{"compound": "orthorhombic SrBi₅", "space_group": "Cmmm, no. 65", "method": "r2SCAN+rVV10", "6s orbital population per Bi atom (occupied states)": 1.9, "EF-referenced center of mass of the occupied Bi 6s partial DOS [eV]": -10.82, "6p orbital population per Bi atom (occupied states)": 3.3, "EF-referenced center of mass of the occupied Bi 6p partial DOS [eV]": -2.56}
{"compound": "trigonal Rb₂HfAs₂S₆", "space_group": "P3̄, no. 147", "method": "r2SCAN+rVV10", "4p orbital population per Rb atom (occupied states)": 6.0, "normalized first moment of the occupied Rb 4p projected density of states about the VBM [eV]": -10.07, "5d orbital population per Hf atom (occupied states)": 2.5, "4s orbital population per As atom (occupied states)": 1.8, "normalized first moment of the occupied As 4s projected density of states about the VBM [eV]": -10.00, "4p orbital population per As atom (occupied states)": 2.8}
{"compound": "monoclinic ordered GeBr₁.₅Cl₀.₅", "space_group": "C2/m, no. 12", "method": "r2SCAN+rVV10", "4s orbital population per Ge atom (occupied states)": 1.9, "normalized first moment of the occupied Ge 4s projected density of states about the VBM [eV]": -6.11, "4p orbital population per Ge atom (occupied states)": 1.6, "4p orbital population per Br atom (occupied states)": 5.2, "normalized first moment of the occupied Br 4p projected density of states about the VBM [eV]": -2.37, "3p orbital population per Cl atom (occupied states)": 5.3}
{"compound": "orthorhombic Ti₆Fe₅", "space_group": "Immm, no. 71", "method": "DFT-r2SCAN", "3d orbital population per Ti atom (occupied states)": 2.9, "EF-referenced center of mass of the occupied Ti 3d partial DOS [eV]": -1.95, "3d orbital population per Fe atom (occupied states)": 7.0, "EF-referenced center of mass of the occupied Fe 3d partial DOS [eV]": -1.73}
{"compound": "tetragonal Ag₅BiF₈", "space_group": "I4̄, no. 82", "method": "DFT-r2SCAN", "4d orbital population per Ag atom (occupied states)": 9.9, "normalized first moment of the occupied Ag 4d projected density of states about the VBM [eV]": -1.22, "6s orbital population per Bi atom (occupied states)": 1.9, "normalized first moment of the occupied Bi 6s projected density of states about the VBM [eV]": -8.17, "6p orbital population per Bi atom (occupied states)": 1.0, "normalized first moment of the occupied Bi 6p projected density of states about the VBM [eV]": -5.15}
{"compound": "orthorhombic CaNi₅Ga₇", "space_group": "Imm2, no. 44", "method": "DFT-r2SCAN", "3d orbital population per Ni atom (occupied states)": 8.9, "EF-referenced center of mass of the occupied Ni 3d partial DOS [eV]": -2.00, "4s orbital population per Ga atom (occupied states)": 1.1, "EF-referenced center of mass of the occupied Ga 4s partial DOS [eV]": -6.76, "4p orbital population per Ga atom (occupied states)": 2.3, "EF-referenced center of mass of the occupied Ga 4p partial DOS [eV]": -3.97}
{"compound": "tetragonal Na₅Sm₄Si₄O₁₆F", "space_group": "I4̄, no. 82", "method": "DFT-r2SCAN", "5d orbital population per Sm atom (occupied states)": 1.2, "normalized first moment of the occupied Sm 5d projected density of states about the VBM [eV]": -2.65, "3p orbital population per Si atom (occupied states)": 0.9, "normalized first moment of the occupied Si 3p projected density of states about the VBM [eV]": -3.49, "2p orbital population per O atom (occupied states)": 5.1, "normalized first moment of the occupied O 2p projected density of states about the VBM [eV]": -1.89}
{"compound": "monoclinic La₂NiSnO₆", "space_group": "P2₁/c, no. 14", "method": "r2SCAN+U", "5d orbital population per La atom (occupied states)": 1.1, "normalized first moment of the occupied La 5d projected density of states about the VBM [eV]": -2.78, "4f orbital population per La atom (occupied states)": 0.2, "normalized first moment of the occupied La 4f projected density of states about the VBM [eV]": -1.92, "3d orbital population per Ni atom (occupied states)": 8.2, "normalized first moment of the occupied Ni 3d projected density of states about the VBM [eV]": -2.57}
{"compound": "orthorhombic V₆Mo₅Sb", "space_group": "Immm, no. 71", "method": "DFT-r2SCAN", "3d orbital population per V atom (occupied states)": 3.9, "EF-referenced center of mass of the occupied V 3d partial DOS [eV]": -1.81, "4d orbital population per Mo atom (occupied states)": 5.4, "EF-referenced center of mass of the occupied Mo 4d partial DOS [eV]": -2.29, "5s orbital population per Sb atom (occupied states)": 1.4, "EF-referenced center of mass of the occupied Sb 5s partial DOS [eV]": -11.18}
{"compound": "tetragonal Mg₄MnTe₄Se", "space_group": "I4̄, no. 82", "method": "r2SCAN+rVV10", "3d orbital population per Mn atom (occupied states)": 5.3, "normalized first moment of the occupied Mn 3d projected density of states about the VBM [eV]": -2.55, "5s orbital population per Te atom (occupied states)": 1.8, "normalized first moment of the occupied Te 5s projected density of states about the VBM [eV]": -10.10, "5p orbital population per Te atom (occupied states)": 5.3, "normalized first moment of the occupied Te 5p projected density of states about the VBM [eV]": -1.62}
{"compound": "ScCo6Sn6", "space_group": "P6/mmm", "method": "DFT-r2SCAN", "3d orbital population per Sc atom (occupied states)": 2.1, "EF-referenced center of mass of the occupied Sc 3d partial DOS [eV]": -2.18, "3d orbital population per Co atom (occupied states)": 7.9, "EF-referenced center of mass of the occupied Co 3d partial DOS [eV]": -2.18, "5s orbital population per Sn atom (occupied states)": 1.4, "EF-referenced center of mass of the occupied Sn 5s partial DOS [eV]": -8.09}
{"compound": "monoclinic Cs₃SmEr₂S₆", "space_group": "C2/m, no. 12", "method": "r2SCAN+rVV10", "5p orbital population per Cs atom (occupied states)": 5.9, "normalized first moment of the occupied Cs 5p projected density of states about the VBM [eV]": -8.01, "5d orbital population per Sm atom (occupied states)": 1.8, "5d orbital population per Er atom (occupied states)": 1.8, "3p orbital population per S atom (occupied states)": 4.9, "normalized first moment of the occupied S 3p projected density of states about the VBM [eV]": -1.39}
{"compound": "C16H14Cl2Mo2N6O5", "space_group": "P-1", "method": "r2SCAN+rVV10", "4d orbital population per Mo atom (occupied states)": 3.5, "normalized first moment of the occupied Mo 4d projected density of states about the VBM [eV]": -4.24, "2p orbital population per C atom (occupied states)": 2.8, "normalized first moment of the occupied C 2p projected density of states about the VBM [eV]": -4.71, "2p orbital population per O atom (occupied states)": 4.6, "normalized first moment of the occupied O 2p projected density of states about the VBM [eV]": -2.78}
{"compound": "orthorhombic Zr₃RhGa₃", "space_group": "Cmcm, no. 63", "method": "DFT-r2SCAN", "4d orbital population per Zr atom (occupied states)": 3.0, "EF-referenced center of mass of the occupied Zr 4d partial DOS [eV]": -1.73, "4d orbital population per Rh atom (occupied states)": 8.3, "EF-referenced center of mass of the occupied Rh 4d partial DOS [eV]": -2.86, "4s orbital population per Ga atom (occupied states)": 1.1, "EF-referenced center of mass of the occupied Ga 4s partial DOS [eV]": -7.00}
{"compound": "tetragonal LaOsSi₃", "space_group": "I4mm, no. 107", "method": "DFT-r2SCAN", "3p orbital population per Si atom (occupied states)": 2.7, "EF-referenced center of mass of the occupied Si 3p partial DOS [eV]": -3.70}
{"compound": "triclinic ordered Sr₀.₅Ca₁.₅LaSbO₆", "space_group": "P1, no. 1", "method": "DFT-r2SCAN", "5p orbital population per Sb atom (occupied states)": 1.0, "normalized first moment of the occupied Sb 5p projected density of states about the VBM [eV]": -3.81, "2p orbital population per O atom (occupied states)": 5.1, "normalized first moment of the occupied O 2p projected density of states about the VBM [eV]": -1.52}